Q: What does ωB97X-D3(BJ) give for gaseous SnEtCl3⁺ (doublet, cation of: trichloro(ethyl)tin)?
A: The tin–carbon distance (centre to ligand) is 2.413 angstrom, the tin–chlorine distance (centre to ligand) is 2.245 angstrom, the smallest C–Sn–Cl valence angle is 100 deg, the widest C–Sn–Cl angle is 101 deg and the Cl-Sn-Cl bond angle is 117 deg.

Task: estimate the ωB97X-D3(BJ) result for gaseous SnMe3(NHMe)⁺ (doublet, cation of: trimethyl(methylamido)tin).
Answer: tin–carbon distance (centre to ligand) 2.106 angstrom, r(Sn-N) 2.216 angstrom, C-Sn-C bond angle (min.) 117 deg, largest angle subtended at Sn by two C atoms 118 deg, smallest C–Sn–N valence angle 98 deg and widest C–Sn–N angle 100 deg

Q: What does ωB97X-D3(BJ) give for gaseous Sn(vinyl)3 (name: trivinyltin)?
A: The tin–carbon distance (centre to ligand) is 2.133 angstrom and the C-Sn-C bond angle is 108 deg.

Q: What does ωB97X-D3(BJ) give for gaseous SnMeF2 (name: difluoro(methyl)tin)?
A: The r(Sn-C) is 2.162 angstrom, the tin–fluorine distance (centre to ligand) is 1.930 angstrom, the bond angle ∠(C–Sn–F) is 105 deg and the F-Sn-F bond angle is 101 deg.

Q: What does ωB97X-D3(BJ) give for gaseous Sn(nBu)Cl3⁻ (doublet, anion of: butyltrichlorotin)?
A: The tin–carbon distance (centre to ligand) is 2.159 angstrom, the shortest Sn–Cl bond length (central atom to ligand) is 2.409 angstrom, the longest Sn(center)–Cl(ligand) distance is 2.533 angstrom, the smallest C–Sn–Cl valence angle is 95 deg, the widest C–Sn–Cl angle is 99 deg and the Cl-Sn-Cl bond angle (min.) is 101 deg.

Q: What does ωB97X-D3(BJ) give for gaseous SnMeF2⁺ (singlet, cation of: difluoro(methyl)tin)?
A: The r(Sn-C) is 2.099 angstrom, the tin–fluorine distance (centre to ligand) is 1.857 angstrom, the bond angle ∠(C–Sn–F) is 127 deg and the F-Sn-F bond angle is 106 deg.

Q: What does ωB97X-D3(BJ) give for gaseous SnMe⁻ (triplet, anion of: methyltin)?
A: The r(Sn-C) is 2.254 angstrom.

Task: estimate the PBE0-D3(BJ) result for gaseous SnMe(OH)3.
Answer: r(Sn-C) between the central atom and the ligand 2.110 angstrom, r(Sn-O) between the central atom and the ligand 1.962 angstrom, central Sn atomic charge from intrinsic atomic orbitals 1.72 e and net atomic charge of the central tin atom by Bader partitioning 2.23 e

Q: What does PBE0-D3(BJ) give for gaseous Sn(tBu)(NMe2)3?
A: The r(Sn-C) between the central atom and the ligand is 2.178 angstrom, the shortest Sn-N distance, centre to ligand is 2.024 angstrom, the maximum Sn-N distance between the central atom and its ligands is 2.035 angstrom, the central Sn atomic charge from intrinsic atomic orbitals is 1.35 e and the net atomic charge of the central tin atom by Bader partitioning is 1.98 e.

Q: What does ωB97X-D3(BJ) give for gaseous SnMe3(OiPr) (name: isopropoxotrimethyltin)?
A: The tin–carbon distance (centre to ligand) is 2.129 angstrom, the r(Sn-O) is 1.978 angstrom, the C-Sn-C bond angle (min.) is 112 deg, the largest angle subtended at Sn by two C atoms is 113 deg, the smallest C–Sn–O valence angle is 103 deg and the widest C–Sn–O angle is 108 deg.